Relaxed structures from a DFT study of P on C's site next to Ti on Si's site in SiC (P63mc)

They can include metastable forms and reference structures, such as a clean host or a free molecule. Learned potentials proposed many of the starting structures, and made any amorphous part.

A periodic cell (C79PSi79Ti, net moment 1 μB), relaxed in HSE06:
160
Lattice="-6.1558 10.6622 0 7.6948 -2.6655 -10.0772 -12.3116 -5.3311 0" pbc="T T T"
P -10.764 2.672 -8.378
C -6.183 -5.29 -8.192
C -3.046 -5.28 -8.188
C -7.696 -2.665 -8.19
C -4.62 -2.663 -8.193
C 1.514 -2.661 -8.186
C 4.557 -2.667 -8.193
C -1.535 -2.64 -8.185
C -9.21 -0.041 -8.192
C -6.152 0 -8.19
C -3.077 -0.005 -8.185
C 0.002 0.007 -8.187
C 3.073 -0.001 -8.187
C -1.542 2.642 -8.186
C -7.633 2.669 -8.185
C -4.592 2.664 -8.189
C 1.539 2.666 -8.186
C -6.155 5.334 -8.188
C -3.085 5.327 -8.192
C -0.03 5.282 -8.193
Si -0.011 -3.551 -7.557
Si -6.171 -3.531 -7.558
Si -3.064 -3.518 -7.559
Si -7.681 -0.91 -7.558
Si -4.617 -0.891 -7.563
Si 1.531 -0.884 -7.553
Si 4.611 -0.888 -7.558
Si -6.114 1.777 -7.555
Si -3.072 1.767 -7.554
Si 0.004 1.774 -7.551
Si 3.078 1.778 -7.561
Si -4.618 4.44 -7.559
Si -1.56 4.41 -7.562
Si 1.538 4.441 -7.558
Si -3.118 7.106 -7.562
Si -4.616 -6.025 -7.508
Si -1.53 -0.874 -7.548
Si -9.064 1.684 -7.507
Si -7.686 4.449 -7.55
Si -0.168 7.012 -7.519
C -7.688 -6.223 -5.667
C -9.232 -3.552 -5.668
C -6.16 -3.551 -5.662
C -3.083 -3.548 -5.669
C -10.772 -0.878 -5.667
C -7.693 -0.891 -5.662
C -4.624 -0.892 -5.672
C -6.146 1.776 -5.66
C -3.078 1.775 -5.663
C -7.695 4.444 -5.656
C -4.619 4.441 -5.663
C -1.544 4.441 -5.671
C -6.161 7.108 -5.665
C -3.083 7.105 -5.671
C -1.534 -0.881 -5.646
C 1.534 -0.884 -5.65
C -12.331 1.766 -5.65
C -9.207 1.768 -5.64
C 0.003 1.774 -5.649
C -10.77 4.47 -5.642
Si -10.768 -2.654 -5.053
Si 3.088 -0.001 -5.054
Si -10.771 2.667 -5.064
Si -6.162 -5.322 -5.026
Si -7.696 -2.665 -5.034
Si -4.621 -2.664 -5.039
Si -1.547 -2.668 -5.048
Si -9.229 -0.007 -5.026
Si -6.156 -0.001 -5.038
Si -3.09 -0.004 -5.049
Si 0 0.002 -4.995
Si -7.678 2.67 -5.023
Si -4.612 2.666 -5.033
Si -1.541 2.67 -5.048
Si -9.225 5.343 -5.026
Si -6.154 5.334 -5.035
Si -3.081 5.33 -5.041
Si -0.006 5.321 -5.031
Si -4.616 7.993 -5.049
Si -1.552 7.998 -5.031
C -9.204 -5.336 -3.177
C -4.622 -2.668 -3.151
C -10.763 -2.635 -3.176
C -6.166 0 -3.152
C -3.111 -0.011 -3.178
C -10.774 2.664 -3.168
C -1.543 2.69 -3.174
C -3.077 5.333 -3.156
C -7.719 7.977 -3.177
C -4.598 7.983 -3.175
C -7.696 -2.664 -3.145
C -12.314 -0.002 -3.148
C -9.233 0.007 -3.146
C -0.007 -0.003 -3.057
C -13.852 2.667 -3.147
C -7.689 2.671 -3.142
C -4.617 2.667 -3.146
C -12.306 5.331 -3.146
C -9.233 5.327 -3.147
C -6.154 5.333 -3.147
Si -10.681 -4.389 -2.557
Si -7.678 -4.441 -2.512
Si -12.313 -1.779 -2.522
Si -9.226 -1.761 -2.511
Si -6.158 -1.775 -2.516
Si -3.083 -1.779 -2.526
Si -13.853 0.888 -2.519
Si -10.776 0.89 -2.522
Si -7.697 0.895 -2.516
Si -4.634 0.887 -2.515
Si -1.632 0.937 -2.542
Si -9.237 3.55 -2.521
Si -15.391 3.556 -2.522
Si -12.309 3.553 -2.522
Si -6.153 3.558 -2.511
Si -3.081 3.563 -2.515
Si -10.767 6.219 -2.516
Si -7.7 6.209 -2.512
Si -4.61 6.214 -2.515
Si -6.159 8.783 -2.54
C -10.544 -4.311 -0.7
Ti 0.051 0.036 -0.657
C -1.753 0.993 -0.711
C -6.17 8.652 -0.71
C -12.313 -1.783 -0.628
C -6.156 -1.773 -0.623
C -9.21 -1.73 -0.619
C -13.851 0.89 -0.625
C -10.78 0.888 -0.627
C -7.704 0.905 -0.624
C -4.667 0.887 -0.623
C -9.244 3.539 -0.627
C -15.392 3.558 -0.628
C -12.308 3.552 -0.626
C -6.158 3.558 -0.62
C -3.093 3.581 -0.623
C -13.799 6.219 -0.621
C -10.757 6.216 -0.624
C -7.716 6.179 -0.622
C -4.6 6.198 -0.624
C -9.238 8.883 -0.63
Si -7.69 -2.662 -0.002
Si -10.741 -2.625 -0.006
Si -12.316 -0.002 -0.006
Si -9.23 0.027 0.001
Si -6.182 0.004 0
Si -3.122 0.008 -0.014
Si -13.851 2.667 -0.005
Si -10.777 2.658 0.001
Si -7.695 2.673 -0.001
Si -4.622 2.666 -0.004
Si -1.568 2.676 -0.013
Si -15.337 5.34 -0.005
Si -12.284 5.329 -0.001
Si -9.237 5.308 0
Si -6.155 5.332 -0.003
Si -3.079 5.332 -0.002
Si -10.774 7.995 -0.006
Si -7.707 7.957 -0.014
Si -4.621 7.97 -0.013

A periodic cell (C79PSi79Ti, charge +1), relaxed in HSE06:
160
Lattice="-6.1558 10.6622 0 7.6948 -2.6655 -10.0772 -12.3116 -5.3311 0" pbc="T T T"
P -10.771 2.666 -8.41
C -6.182 -5.289 -8.192
C -3.046 -5.282 -8.191
C -7.695 -2.665 -8.191
C -4.618 -2.662 -8.192
C 1.516 -2.66 -8.185
C 4.56 -2.664 -8.194
C -1.533 -2.641 -8.185
C -9.208 -0.042 -8.192
C -6.149 0 -8.191
C -3.075 -0.005 -8.184
C 0.003 0.007 -8.185
C 3.074 0 -8.185
C -1.54 2.643 -8.185
C -7.635 2.67 -8.19
C -4.592 2.665 -8.19
C 1.54 2.665 -8.184
C -6.153 5.334 -8.189
C -3.083 5.328 -8.192
C -0.026 5.282 -8.194
Si -0.01 -3.551 -7.558
Si -6.168 -3.528 -7.556
Si -3.063 -3.517 -7.559
Si -7.676 -0.911 -7.556
Si -4.614 -0.889 -7.562
Si 1.531 -0.884 -7.552
Si 4.61 -0.885 -7.556
Si -6.112 1.776 -7.556
Si -3.072 1.768 -7.556
Si 0.004 1.772 -7.551
Si 3.08 1.778 -7.56
Si -7.683 4.45 -7.551
Si -4.617 4.44 -7.559
Si -1.56 4.409 -7.562
Si 1.54 4.437 -7.556
Si -3.118 7.105 -7.562
Si -4.613 -6.026 -7.517
Si -1.529 -0.875 -7.549
Si -9.062 1.685 -7.516
Si -0.169 7.011 -7.519
C -7.687 -6.223 -5.667
C -9.23 -3.552 -5.665
C -6.157 -3.55 -5.662
C -3.081 -3.549 -5.668
C -10.771 -0.879 -5.667
C -7.692 -0.891 -5.663
C -4.621 -0.891 -5.669
C -12.329 1.767 -5.654
C -9.212 1.77 -5.651
C -6.147 1.777 -5.662
C -3.077 1.775 -5.663
C -7.694 4.443 -5.66
C -4.617 4.442 -5.664
C -1.542 4.442 -5.671
C -10.77 4.464 -5.653
C -6.159 7.108 -5.664
C -3.08 7.106 -5.671
C -1.532 -0.882 -5.64
C 1.536 -0.885 -5.643
C 0.003 1.774 -5.642
Si -9.221 -5.331 -5.053
Si -10.765 -2.654 -5.052
Si -1.545 -2.67 -5.05
Si -3.09 -0.002 -5.051
Si -10.771 2.666 -5.065
Si -1.543 2.673 -5.051
Si -4.614 7.989 -5.053
Si -6.159 -5.322 -5.03
Si -7.693 -2.664 -5.035
Si -4.619 -2.664 -5.039
Si -9.227 -0.007 -5.03
Si -6.155 0 -5.039
Si 0.002 0.003 -5.007
Si -7.678 2.67 -5.028
Si -4.613 2.667 -5.036
Si -9.224 5.34 -5.031
Si -6.153 5.331 -5.038
Si -3.08 5.33 -5.044
Si -0.004 5.321 -5.033
Si -1.549 7.998 -5.032
C -9.201 -5.337 -3.172
C -4.619 -2.667 -3.151
C -10.762 -2.634 -3.171
C -6.165 0 -3.153
C -3.109 -0.009 -3.17
C -10.773 2.664 -3.171
C -1.544 2.693 -3.171
C -9.234 5.326 -3.15
C -3.074 5.333 -3.157
C -7.716 7.976 -3.169
C -4.595 7.979 -3.172
C -7.693 -2.664 -3.147
C -12.312 0 -3.15
C -9.232 0.008 -3.15
C -13.849 2.666 -3.149
C -7.69 2.67 -3.146
C -4.617 2.667 -3.147
C -12.303 5.331 -3.149
C -6.153 5.331 -3.149
C 0.002 0.002 -3.028
Si -10.664 -4.379 -2.557
Si -1.644 0.948 -2.558
Si -6.156 8.766 -2.558
Si -7.671 -4.439 -2.515
Si -12.31 -1.77 -2.522
Si -9.22 -1.757 -2.514
Si -6.156 -1.774 -2.517
Si -3.086 -1.782 -2.523
Si -13.85 0.889 -2.519
Si -10.773 0.892 -2.523
Si -7.696 0.895 -2.517
Si -4.64 0.891 -2.517
Si -9.236 3.549 -2.523
Si -15.382 3.553 -2.522
Si -12.306 3.553 -2.523
Si -6.155 3.556 -2.514
Si -3.087 3.568 -2.518
Si -10.766 6.218 -2.518
Si -7.7 6.2 -2.515
Si -4.609 6.206 -2.518
C -10.599 -4.342 -0.68
Ti 0.003 0.002 -0.726
C -1.707 0.982 -0.681
C -6.158 8.695 -0.681
C -12.31 -1.777 -0.628
C -6.154 -1.773 -0.623
C -9.213 -1.74 -0.622
C -13.85 0.89 -0.626
C -10.776 0.89 -0.628
C -7.7 0.902 -0.625
C -4.655 0.889 -0.625
C -9.24 3.542 -0.628
C -15.386 3.557 -0.628
C -12.305 3.553 -0.627
C -6.157 3.556 -0.621
C -3.091 3.576 -0.626
C -13.809 6.221 -0.624
C -10.758 6.217 -0.625
C -7.71 6.186 -0.624
C -4.603 6.2 -0.626
C -9.236 8.884 -0.629
Si -7.688 -2.661 -0.002
Si -10.744 -2.622 -0.004
Si -15.387 0.002 -0.001
Si -12.312 0.006 -0.005
Si -9.229 0.024 0.001
Si -6.178 0.004 0.001
Si -3.127 0 -0.007
Si -13.842 2.665 -0.004
Si -10.772 2.66 0.001
Si -7.695 2.671 -0.001
Si -4.623 2.667 -0.001
Si -1.56 2.701 -0.005
Si -15.337 5.335 -0.003
Si -12.287 5.329 -0.002
Si -9.237 5.31 0
Si -6.154 5.328 0
Si -10.777 7.993 -0.004
Si -7.719 7.955 -0.007
Si -4.594 7.963 -0.004
